crystal	space group	method	E_form [eV per atom]
Al2Ni4Zr	P2_1/m	r²SCAN	-0.51
KAuCO3	Ibca	r²SCAN	-1.35
In2Zr6C	P4/mmm	r²SCAN	-0.47
MnHfSe3	Ama2	r2SCAN+rVV10	-1.21
Zn2Pt9Hf	P4/mmm	r²SCAN	-0.65
Mn4Ta2O9	Cc	r2SCAN+U	-2.60
Zn9Ni2Zr3	Immm	r²SCAN	-0.31
NdYI6	C2	r2SCAN+rVV10	-1.62
Ca2SrGeN	P4/mmm	r²SCAN	-0.78
ZnPt4Ba2Ge3	P-4m2	r²SCAN	-0.79
N2O14S3	Cc	r2SCAN+rVV10	-0.86
La3Mg2Zn7	R-3m	r²SCAN	-0.29
K2Dy2NpSe6	C2/m	r2SCAN+rVV10	-1.92
HfCu2SeS2	C2/m	r²SCAN	-0.96
Pd3Pt4Zn	C2/m	r²SCAN	-0.20
SnNiScLi	F-43m	r²SCAN	-0.63
Rh3Ca2P3	Immm	r²SCAN	-1.09
PuCu2O6	P-1	r2SCAN+U+rVV10	-1.41
PuS2O9	P-1	r2SCAN+U	-1.88
RhMo5V6	Immm	r²SCAN	-0.22
CuNi2P2O8	P-1	r2SCAN+U	-1.91
Ag8SiSe6	Pmn21	r²SCAN	-0.25
RbBBr4	Pmn21	r2SCAN+rVV10	-1.06
Co4LaCaB4	P4/mmm	r²SCAN	-0.39
Mo3Ag2OSe6	P-62m	r²SCAN	-0.29
iron(III) hydrogen pyrophosphate	P2_1/c	r2SCAN+U	-2.14
Co2CeGe2	I4/mmm	r²SCAN	-0.54
In4AuCa	Cmcm	r²SCAN	-0.43
Ni8BAs2	C2/m	r²SCAN	-0.15
CuIrY	Imma	r²SCAN	-0.60
AlTaTi2	P4/mmm	r²SCAN	-0.23
Ni2RhSi2	C2/m	r²SCAN	-0.56